{"formula": "ZrO2:(La,H) in the polar Pca2₁ phase, 6.25% cation-site La and 3.12% anion-site H", "case": "zero external stress, one special quasi-random Zr30La2O62H2 cell, domain-wall-free switching with interchange of the spacer and polar layers", "xc": "r2SCAN+rVV10", "remark": "not checked against measurements", "polarization switching barrier [meV per formula unit]": 58.4, "energy difference between the reversed and initial states at fixed dopant positions [meV per formula unit]": 33.5, "Ps = ΔP/2 along the c axis [μC/cm2]": 49.6}
{"formula": "gaseous SiCl2(hmds)", "case": "name: (bis(trimethylsilyl)amido)dichlorosilicon", "xc": "ωB97M-V//ωB97X-D3(BJ)", "remark": "not checked against measurements", "adiabatic ionisation energy to the rearranged cation [eV]": 5.40}
{"formula": "SiCl4* dissociation into SiCl3* and Cl* on the Si-terminated (112) surface of tetragonal WSi2 with 2.4 preadsorbed O atoms per nm²", "case": "supercell area of 1.24 nm²", "xc": "RPBE//rev-vdW-DF2", "remark": "the layer has a lower arrangement that the search missed; counts from the reactant's rearranged layer; the top may be too high, as its layer is in a higher form than the reactant's", "apparent activation barrier, referenced to the gas-phase reactant [eV]": 1.36}
{"formula": "h-boron nitride", "sg": "#194", "case": "interstitial copper, dopant-favourable growth limit, μ_Cu − μ_Cu(elemental) = 0 eV", "xc": "r2SCAN+rVV10 with HSE06 band edges", "remark": "a lower state may be missing; not checked against measurements", "formation energy (charge +1, Fermi level at VBM) [eV]": 0.48, "formation energy (charge 0, Fermi level at VBM) [eV]": 4.61, "formation energy (charge -1, Fermi level at VBM) [eV]": 9.12, "formation energy (charge -2, Fermi level at VBM) [eV]": 15.10, "energy of defect formation with the Fermi level at the gap centre [eV]": 3.24}
{"formula": "zirconium trialuminide", "sg": "#139", "case": "interstitial oxygen adjacent to a vacancy on the zirconium sublattice, Al3Zr-type structure", "xc": "r2SCAN meta-GGA", "ΔV_rel, 200-site supercell [Å^3]": 0.6, "minimum interatomic distance between the defect atom and Al [Å]": 1.81, "offset of the O atom from the centre of the vacant lattice site [Å]": 1.75, "Q_Bader(O), defect atom [e]": -1.85}
{"formula": "amorphous Ga-Zn oxide (Ga:Zn = 1:2)", "case": "O atom (neighbours Ga at 1.85 Å (which has 4 O), Ga at 1.92 Å (4 O), Zn at 1.96 Å (4 O); 2.76 Å from the defect) at an O vacancy (charge 0; the missing O was bonded to 2 Ga and 1 Zn; nearest metals Zn at 1.5 Å, Ga at 1.9 Å, Ga at 2.4 Å, Zn at 3.2 Å and Zn at 3.4 Å)", "xc": "r2SCAN ΔSCF", "remark": "not checked against measurements; a learned potential made the glass", "ΔBE(O 1s) relative to the O mean in the defect-free film [eV]": 0.46}
{"formula": "vapor-phase abstraction reaction of Ga(CH3)3 with oxygen atoms producing Ga(CH2)(CH3)2 and OH", "xc": "PBE0-D3(BJ)//ωB97X-D3(BJ)", "molar reaction enthalpy ΔrH at T = 298 K [kJ mol⁻¹]": -19.4}
{"formula": "H-covered In0.5Ga0.5P(001) (2×2)", "case": "band of the Zn-C stretch of CH3 bonded to Zn (one mode per cell) at the reacting site after the step Zn(CH3)2(g) + H* → ZnCH3* + CH4(g) (at a surface P atom; with one H on each dimer), 1.3 nm² surface cell", "xc": "GGA-PBEsol", "remark": "not checked against measurements; the product may have lower forms", "IR intensity per cell from the dynamic dipole normal to the surface [km/mol]": 14}
{"formula": "5-layer stack of InSe in AbbA BccB AbbA CaaC AbbA stacking", "case": "stacking notation starts at the bottom, capitals mark anions", "xc": "rev-vdW-DF2", "remark": "not checked against measurements", "in-plane lattice constant held at the single-layer value [Å]": 4.035, "out-of-plane potential difference (top minus bottom, in vacuum) [mV]": -2.2, "OOP 2D polarization (positive when pointing up) [pC/m]": -0.019}
{"formula": "the reaction Cu(hfac)(vtms)* → Cu(vtms)* + hfac* on Al-terminated θ-CuAl2(001) precovered with 5.5 C2H5 per nm²", "case": "1.83 nm² cell, hfac: hexafluoroacetylacetonate, vtms: vinyltrimethylsilane, SiC5H12", "xc": "rev-vdW-DF2", "remark": "this method missed its lab check on clean surfaces' barriers; the surface itself rearranges; it may split as it lands; the layer rearranges into a higher form than its reference, and a lower one may exist; no saddle was found on the path", "energy barrier of the proposed pathway from the adsorbed reactant [eV]": 1.17}
{"formula": "Ga2O3 in the amorphous state", "case": "Ga atom (bonded to 4 O; 2.66 Å from the defect) at an O vacancy (charge +2; the missing O was bonded to 3 Ga; nearest metals Ga at 2.4 Å, Ga at 2.5 Å, Ga at 2.7 Å, Ga at 3.1 Å and Ga at 3.7 Å)", "xc": "HSE06 on r2SCAN geometries", "remark": "such values missed their lab check; a learned potential made the glass; includes a lasting rearrangement of the glass", "gallium-71 quadrupolar coupling C_Q [MHz]": -14.5}
{"formula": "amorphous SiO2 with 4.1 OH/nm²", "case": "band of the Si-O stretch of OH bonded to Si (mixed with the motion of the slab's own bonds; the higher in wavenumber of 2 such; one mode per cell) at the reacting site before the step O-H* + O-Si(nPr)Cl2* → (O)2Si(nPr)Cl* + HCl (earlier: Si(nPr)Cl3 binds at O-H and loses Cl as HCl), 1.5 nm² surface cell", "xc": "r2SCAN+rVV10", "remark": "such values missed their lab check in r2SCAN+rVV10; one small patch, and a learned potential made the glass", "ω_harm [cm^-1]": 984, "ω_harm (D in place of H) [cm^-1]": 961}
{"formula": "the product complex of the gas-phase ligand exchange HfH2(CH3O)2 + SiH4 → HfH3(CH3O) + SiH3OCH3", "case": "singlet", "xc": "r2SCAN-D4//ωB97X-D3(BJ)", "remark": "not checked against measurements", "enthalpy change from the free reactants at 298 K [kJ mol⁻¹]": 38.3}
{"formula": "amorphous phase of In-Ga-Zn-O with 2:1:3 cation stoichiometry", "case": "Zn atom (with a share of the trapped electrons; neighbours O at 2.00, 2.06 and 2.16 Å; nearest metal Ga at 2.45 Å; 2.4 Å from the defect) at an O vacancy holding one H (charge -1; as H on metal; the missing O was bonded to 2 In and 2 Zn; nearest metals In at 2.2 Å, In at 2.3 Å, Zn at 2.4 Å, Ga at 2.9 Å and Zn at 3.0 Å)", "xc": "r2SCAN meta-GGA", "remark": "such values missed their lab check; a learned potential made the glass; it may ionize in a larger cell; metals trap two of the electrons, and in HSE06 such forms are almost never as stable as charge +1", "⁶⁷Zn NQCC (C_Q) [MHz]": -18.8, "EFG asymmetry parameter η": 0.61}
{"formula": "Al-terminated Ni2Al3(10-11) with an adlayer of CH3C", "case": "supercell area of 1.21 nm²", "xc": "rev-vdW-DF2", "remark": "the surface itself rearranges; a forced packing, past saturation", "work function at a coverage of 9.9 per nm² [eV]": 3.98, "Δq_Bader per adsorbate (mean, negative for electron gain) at 9.9 nm⁻² [e]": -1.98}
{"formula": "diffusion of the pair of substitutional P and a vacancy on Ni sites along the Σ3 (112)[1-10] symmetric tilt grain boundary in CsCl-type NiAl", "xc": "r2SCAN meta-GGA", "remark": "not checked against measurements; a path might leave an antisite behind; a lower path may exist", "barrier height for diffusive migration along [11-1] [eV]": 2.87}
{"formula": "carbon", "sg": "#227", "case": "substitutional magnesium impurity adjacent to a native carbon interstitial, charge -1, spin 1/2, about Cs symmetry, nucleus: C with 4 C at 1.41 to 1.60 Å and 1 Mg at 2.31 Å, 1.41 Å from the atom with the most spin", "xc": "r2SCAN on HSE06 geometries", "remark": "in a test radical the isotropic part was over 25% off the all-electron value", "isotropic HFCC for ¹³C [MHz]": -28.9, "b(¹³C) (where A∥ = a + 2b) [MHz]": -0.89}
{"formula": "interstitial Ni atom in hydrogenated amorphous carbon (a-C:H) containing 36 at.% H", "case": "defect charge 0, energetically preferred site of each cell, arithmetic mean over cells", "xc": "r2SCAN meta-GGA", "remark": "the glass is a bond-switching model", "QTAIM charge of Ni [e]": 0.48, "total spin moment of the cell [μB]": 0.0}
{"formula": "non-passivated (11-20) surface of 4H-SiC", "case": "C atom (bonded to 3 H and C) of intact adsorbed EtOH, at a coverage of 0.93/nm²", "xc": "r2SCAN ΔSCF on r2SCAN+rVV10 geometries", "remark": "at best metastable, as a reacted form is lower", "C 1s core ionization energy (relative to the vacuum level of the surface with no adsorbate, calibrated using one experimental peak) [eV]": 290.94, "XPS chemical shift of C 1s from the substrate component [eV]": 3.13, "initial-state C 1s chemical shift referenced to the substrate signal [eV]": 0.93, "final-state term of ΔEB(C 1s) relative to the substrate peak [eV]": 2.20}
{"formula": "the gas-phase dissociation V(O)Et3 → VEt3 + O", "xc": "PBE0-D3(BJ)//ωB97X-D3(BJ)", "remark": "not checked against measurements", "bond dissociation energy at 0 K [eV]": 6.25}
{"formula": "amorphous phase of In-Ga-Zn-O with 1:1:2 cation stoichiometry", "case": "O atom (bonded to 1 Ga and 2 Zn; 3.20 Å from the defect) at interstitial H (charge -1; as H on metal; nearest metals Zn at 1.6 Å, Zn at 1.9 Å, Ga at 2.5 Å, Zn at 2.6 Å and Ga at 3.0 Å)", "xc": "LAK on r2SCAN geometries", "remark": "such values missed their lab check; a learned potential made the glass; usually not the lowest form at this charge", "C_Q (e²qQ/h) of ¹⁷O [MHz]": 3.69}
{"formula": "C adatom dangling bond above a second-layer C, backed by three Si, near the SiO2/4H-SiC interface on the polar faces", "case": "0.5 Å into the amorphous SiO2 from interface 1, the Si face, (0001), of 4H-SiC against SiO2, total charge +1, reaction: among the atoms of C-H + H on an anion, a step that breaks C-H and C-H and forms C-C, Si-C and H-H", "xc": "HSE06 hybrid DFT", "remark": "one path at one site in one model; a more direct path may be much lower; more than one step, with one saddle converged; this method missed its lab check", "Ea (forward) [eV]": 3.04}
{"formula": "amorphous InGaZnO4 with 6.9 OH groups/nm²", "case": "C atom (in C8H19N2Ta; bonded to 2 H, N and C; one of 2 alike) of the adsorbed product of the step O-H* + O-Ta(NtBu)(NEt2)2* → (O)2Ta(NtBu)(NEt2)* + HNEt2 (earlier: Ta(NtBu)(NEt2)3 binds at O-H and loses NEt2 as HNEt2), at a coverage of 0.86/nm²", "xc": "r2SCAN on r2SCAN+rVV10 geometries", "remark": "one small patch, and a learned potential made the glass; the surface is metastable, as it has a lower form; the product may have lower forms", "ground-state q_Bader(C) [e]": 0.39, "Q_Bader of C (final state, incl. core-hole charge) [e]": -0.75, "extra electrons in the adsorbate's Bader volumes with the core hole relative to the ground state (overestimate of charge transfer)": 0.16, "difference between the highest and lowest initial-state C 1s shifts of like atoms [eV]": 0.18}
{"formula": "gas-phase dissociative ionization e⁻ + Mg(NH2)(NHtBu) → Mg(NHtBu)⁺ (rearranged) + NH2 + 2 e⁻", "xc": "r2SCAN-D4//ωB97X-D3(BJ)", "remark": "not checked against measurements", "thermochemical threshold Eth(0 K) [eV]": 10.01}